When Ge-site P (site 5 of 6) in ordered Sn0.25Si0.25Ge0.5 (space group P3m1) (16.7% P-doped) is calculated with PBEsol, the lattice parameter a is 4.150 Å, the cell length c is 19.78 Å, the mean dopant-site bond length (CN = 4) is 2.474 Å and the lattice volume change on a per-atom basis is -1.144 %.